Q: What does HSE06 give for Ag16ScGa7B8Se32 [I-4]?
A: The net magnetic moment μ is 0.00 μB per atom.

Q: What does r²SCAN give for TbAu2Al2 [P4/nmm]?
A: The D_calc is 10.35 g/cm3, the energy relative to competing phases is -40 meV/atom and the N(E_F) is 0.40 per eV per atom.

Task: estimate the a hydrogen-like model (on r²SCAN+rVV10's band mass) result for P on S's site in Ge4SeS3 [P-1] (remark: a hydrogen-like estimate).
Answer: acceptor level above the VBM 0.04 eV and ionisation energy of the defect's deepest level with respect to the closer band edge 0.04 eV

Q: What does r²SCAN give for Na2ZrS3 [C2/m]?
A: The electronic part of the relative permittivity at the r²SCAN level is 5.58.

Task: estimate the r²SCAN+rVV10 result for Sr8P5F [P1].
Answer: volume per atom 28.0 Å³/atom

Q: What does r²SCAN+rVV10 give for AgIn2AsTe2 [I-4m2]?
A: The calculated band gap is 0.10 eV.

Task: estimate the r²SCAN+DMFT at 600 K with a fixed double counting result for Fe3Ga2 [R-3m] (double counting: fixed, kelvin: 600).
Answer: magnetic-ion contribution to the states at the poorer edge of the DMFT gap (0 if there is no gap or a wide band sets it) 0.00 %

Q: What does HSE06 give for PrInTe2 [R-3m] (remark: 4f levels left out)?
A: The calculated band gap is 0.14 eV.